crystal, symmetry, case, functional, remark, result
Au (gold), "Fm3̄m, No. 225", fully relaxed (111)[112̄] shear deformation, r2SCAN, -, strain normal to the plane (at 17.5% shear strain) 2.4 %
bare copper(111), -, "dicarbonyl(cyclopentadienyl)(ethyl)ruthenium adsorbed, A = 0.88 nm² per cell", transition-state theory on optB88-vdW//r²SCAN+rVV10, not checked against measurements, Arrhenius activation energy of molecular desorption (250 °C) 0.74 eV; log10 of the rate constant of molecular desorption in s⁻¹ (150 °C) 8.4; log10 of the rate constant of molecular desorption in s⁻¹ (250 °C) 10.1; log10 of the rate constant of molecular desorption in s⁻¹ (350 °C) 11.2; log10 of the rate constant of molecular desorption in s⁻¹ (450 °C) 12.0